Computed values

r2SCAN+rVV10 run on gallium monoiodide (GaI) (I4/mmm, no. 139) finished: occupation n_4s per Ga atom = 1.8, normalized first moment of the occupied Ga 4s projected density of states about the VBM = -4.20 eV, occupation n_4p per Ga atom = 1.2, occupation n_5p per I atom = 5.1, normalized first moment of the occupied I 5p projected density of states about the VBM = -2.73 eV
r2SCAN+rVV10 run on K₃La₂HoTe₆ (C2/m, no. 12) finished: occupation n_3p per K atom = 6.0, normalized first moment of the occupied K 3p projected density of states about the VBM = -13.51 eV, occupation n_5d per La atom = 1.8, occupation n_4f per La atom = 0.2, normalized first moment of the occupied La 4f projected density of states about the VBM = -0.80 eV, occupation n_5d per Ho atom = 1.8
r2SCAN+rVV10 run on lanthanum oxynitrate (LaO(NO₃)) (Pcca, no. 54) finished: occupation n_5d per La atom = 1.1, normalized first moment of the occupied La 5d projected density of states about the VBM = -2.12 eV, occupation n_4f per La atom = 0.2, normalized first moment of the occupied La 4f projected density of states about the VBM = -1.09 eV, occupation n_2p per N atom = 1.8, normalized first moment of the occupied N 2p projected density of states about the VBM = -8.16 eV
DFT-r2SCAN run on Dy₃Ir₃Ga₈ (Immm, no. 71) finished: occupation n_5d per Dy atom = 2.1, occupied Dy 5d band center relative to the Fermi level = -2.79 eV, occupation n_5d per Ir atom = 8.0, occupied Ir 5d band center relative to the Fermi level = -2.92 eV, occupation n_4s per Ga atom = 1.0, occupied Ga 4s band center relative to the Fermi level = -7.09 eV
r2SCAN+rVV10 run on Hf₂TeS₆ (C2/m, no. 12) finished: occupation n_5d per Hf atom = 2.6, occupation n_5s per Te atom = 2.0, normalized first moment of the occupied Te 5s projected density of states about the VBM = -11.11 eV, occupation n_5p per Te atom = 2.9, occupation n_3p per S atom = 4.6, normalized first moment of the occupied S 3p projected density of states about the VBM = -2.55 eV
r2SCAN+rVV10 run on C₃H₅F₅N₂O₂V₂ (P2₁, no. 4) finished: occupation n_3d per V atom = 2.9, normalized first moment of the occupied V 3d projected density of states about the VBM = -3.59 eV, occupation n_2p per C atom = 2.6, normalized first moment of the occupied C 2p projected density of states about the VBM = -5.84 eV, occupation n_2p per O atom = 4.6, normalized first moment of the occupied O 2p projected density of states about the VBM = -3.56 eV
DFT-r2SCAN run on Mn₂Ga (I4/mmm, no. 139) finished: occupation n_3d per Mn atom = 5.6, occupied Mn 3d band center relative to the Fermi level = -3.19 eV, occupation n_4s per Ga atom = 1.2, occupied Ga 4s band center relative to the Fermi level = -7.19 eV, occupation n_4p per Ga atom = 2.7, occupied Ga 4p band center relative to the Fermi level = -3.82 eV
DFT-r2SCAN run on Nb6RuIr5 (C2/m) finished: occupation n_4d per Nb atom = 4.2, occupied Nb 4d band center relative to the Fermi level = -2.70 eV, occupation n_4d per Ru atom = 7.3, occupied Ru 4d band center relative to the Fermi level = -2.43 eV, occupation n_5d per Ir atom = 7.9, occupied Ir 5d band center relative to the Fermi level = -3.25 eV
DFT-r2SCAN run on Ca₂NiZn (P2₁/m, no. 11) finished: occupation n_3d per Ni atom = 9.2, occupied Ni 3d band center relative to the Fermi level = -1.48 eV, occupation n_3d per Zn atom = 10, occupied Zn 3d band center relative to the Fermi level = -7.41 eV
DFT-r2SCAN run on Rb₂Au₃Sn₂ (P2₁/c, no. 14) finished: occupation n_4p per Rb atom = 6.0, occupied Rb 4p band center relative to the Fermi level = -12.38 eV, occupation n_5d per Au atom = 9.7, occupied Au 5d band center relative to the Fermi level = -4.28 eV, occupation n_5s per Sn atom = 1.6, occupied Sn 5s band center relative to the Fermi level = -7.46 eV
DFT-r2SCAN run on EuPt₄B (P6/mmm, no. 191) finished: occupation n_5d per Eu atom = 1.7, occupied Eu 5d band center relative to the Fermi level = -3.53 eV, occupation n_4f per Eu atom = 6.8, occupied Eu 4f band center relative to the Fermi level = -0.34 eV, occupation n_5d per Pt atom = 8.9, occupied Pt 5d band center relative to the Fermi level = -3.38 eV
r2SCAN+rVV10 run on Lu₂CBr₂ (P-3m1, no. 164) finished: occupation n_5d per Lu atom = 1.9, occupation n_4f per Lu atom = 14, normalized first moment of the occupied Lu 4f projected density of states about the VBM = -3.57 eV, occupation n_2p per C atom = 3.5, normalized first moment of the occupied C 2p projected density of states about the VBM = -0.91 eV, occupation n_4p per Br atom = 5.3
r2SCAN+rVV10 run on LaCeCu₂Bi₂Sb₂ (P4mm, no. 99) finished: occupation n_5d per La atom = 2.2, occupation n_4f per La atom = 0.2, occupied La 4f band center relative to the Fermi level = -1.56 eV, occupation n_5d per Ce atom = 2.3, occupation n_4f per Ce atom = 1.2, occupied Ce 4f band center relative to the Fermi level = -0.40 eV
DFT-r2SCAN run on Cs₂Sc₂Sb₂O₇ (P-3m1, no. 164) finished: occupation n_5p per Cs atom = 5.9, normalized first moment of the occupied Cs 5p projected density of states about the VBM = -6.82 eV, occupation n_3d per Sc atom = 1.3, normalized first moment of the occupied Sc 3d projected density of states about the VBM = -1.97 eV, occupation n_5s per Sb atom = 1.4, normalized first moment of the occupied Sb 5s projected density of states about the VBM = -5.54 eV
DFT-r2SCAN run on CaAg₂GaF₈ (P2/m, no. 10) finished: occupation n_4d per Ag atom = 9.6, normalized first moment of the occupied Ag 4d projected density of states about the VBM = -1.65 eV, occupation n_4s per Ga atom = 0.4, normalized first moment of the occupied Ga 4s projected density of states about the VBM = -7.01 eV, occupation n_4p per Ga atom = 0.5, normalized first moment of the occupied Ga 4p projected density of states about the VBM = -5.01 eV
DFT-r2SCAN run on Y₁₁Rh₄Zn₉ (Cmmm, no. 65) finished: occupation n_4d per Y atom = 2.4, occupied Y 4d band center relative to the Fermi level = -1.93 eV, occupation n_4d per Rh atom = 8.5, occupied Rh 4d band center relative to the Fermi level = -2.52 eV, occupation n_3d per Zn atom = 9.9, occupied Zn 3d band center relative to the Fermi level = -7.17 eV
DFT-r2SCAN run on Rh2WIn (P4/mmm) finished: occupation n_5p per In atom = 2.2, occupied In 5p band center relative to the Fermi level = -4.31 eV
DFT-r2SCAN run on Ca₂Au₄Ga₃Sb (P-4m2, no. 115) finished: occupation n_5s per Sb atom = 1.7, occupied Sb 5s band center relative to the Fermi level = -9.65 eV, occupation n_5p per Sb atom = 3.6, occupied Sb 5p band center relative to the Fermi level = -3.79 eV
r2SCAN+rVV10 run on UOSeBr (R3m) finished: occupation n_6d per U atom = 1.9, normalized first moment of the occupied U 6d projected density of states about the VBM = -3.93 eV, occupation n_5f per U atom = 2.7, normalized first moment of the occupied U 5f projected density of states about the VBM = -1.34 eV, occupation n_2p per O atom = 4.5, normalized first moment of the occupied O 2p projected density of states about the VBM = -4.52 eV
r2SCAN+U run on SrMnF₆ (R-3m, no. 166) finished: occupation n_3d per Mn atom = 4.6, normalized first moment of the occupied Mn 3d projected density of states about the VBM = -3.50 eV, occupation n_2p per F atom = 5.6, normalized first moment of the occupied F 2p projected density of states about the VBM = -2.07 eV
DFT-r2SCAN run on TlLa2IO8 (C2/m) finished: occupation n_6s per Tl atom = 0.9, normalized first moment of the occupied Tl 6s projected density of states about the VBM = -5.32 eV, occupation n_6p per Tl atom = 0.7, normalized first moment of the occupied Tl 6p projected density of states about the VBM = -2.87 eV, occupation n_5d per La atom = 1.1, normalized first moment of the occupied La 5d projected density of states about the VBM = -2.89 eV
r2SCAN+U run on Ba₄La₂Cu₂O₉ (P-4n2, no. 118) finished: occupation n_5p per Ba atom = 5.9, normalized first moment of the occupied Ba 5p projected density of states about the VBM = -11.08 eV, occupation n_5d per La atom = 1.3, normalized first moment of the occupied La 5d projected density of states about the VBM = -2.34 eV, occupation n_4f per La atom = 0.2, normalized first moment of the occupied La 4f projected density of states about the VBM = -1.40 eV
DFT-r2SCAN run on Cs₂Li₃AlO₄ (Ibam, no. 72) finished: occupation n_5p per Cs atom = 5.9, normalized first moment of the occupied Cs 5p projected density of states about the VBM = -7.62 eV, occupation n_3p per Al atom = 0.8, normalized first moment of the occupied Al 3p projected density of states about the VBM = -2.34 eV, occupation n_2p per O atom = 5.4, normalized first moment of the occupied O 2p projected density of states about the VBM = -1.24 eV
r2SCAN+rVV10 run on C₁₆H₃₂CuN₁₄O₆ (P-1, no. 2) finished: occupation n_3d per Cu atom = 9.3, normalized first moment of the occupied Cu 3d projected density of states about the VBM = -2.23 eV, occupation n_2p per C atom = 2.5, normalized first moment of the occupied C 2p projected density of states about the VBM = -6.52 eV, occupation n_2p per O atom = 4.8, normalized first moment of the occupied O 2p projected density of states about the VBM = -4.51 eV
DFT-r2SCAN run on tetragonal lanthanum vanadate (I4₁/amd, no. 141) finished: occupation n_2p per O atom = 4.7, normalized first moment of the occupied O 2p projected density of states about the VBM = -1.71 eV
r2SCAN+rVV10 run on C₁₄H₁₂O₄S (Cc, no. 9) finished: occupation n_3p per S atom = 1.5, normalized first moment of the occupied S 3p projected density of states about the VBM = -7.29 eV
DFT-r2SCAN run on ZrCu₆In₆ (Immm, no. 71) finished: occupation n_4d per Zr atom = 3.3, occupied Zr 4d band center relative to the Fermi level = -1.84 eV, occupation n_3d per Cu atom = 9.7, occupied Cu 3d band center relative to the Fermi level = -3.40 eV, occupation n_5s per In atom = 1.2, occupied In 5s band center relative to the Fermi level = -6.10 eV
r2SCAN+rVV10 run on InAs₂Se₆ (C2/c, no. 15) finished: occupation n_4p per Se atom = 4.3, occupied Se 4p band center relative to the Fermi level = -2.85 eV
DFT-r2SCAN run on Ti₂Cu₂AuZn₂ (R-3m, no. 166) finished: occupation n_3d per Zn atom = 9.9, occupied Zn 3d band center relative to the Fermi level = -7.82 eV
r2SCAN+U run on Cs₂Np₃O₈(SeO₃)₂ (P-1, no. 2) finished: occupation n_4p per Se atom = 2.1, normalized first moment of the occupied Se 4p projected density of states about the VBM = -4.86 eV, occupation n_2p per O atom = 4.6, normalized first moment of the occupied O 2p projected density of states about the VBM = -2.51 eV
DFT-r2SCAN run on CsCl-type ScCd finished: occupation n_3d per Sc atom = 2.1, occupied Sc 3d band center relative to the Fermi level = -1.40 eV, occupation n_4d per Cd atom = 9.9, occupied Cd 4d band center relative to the Fermi level = -8.99 eV
DFT-r2SCAN run on CsRb₂TiF₇ (P4/mbm, no. 127) finished: occupation n_2p per F atom = 5.6, normalized first moment of the occupied F 2p projected density of states about the VBM = -2.98 eV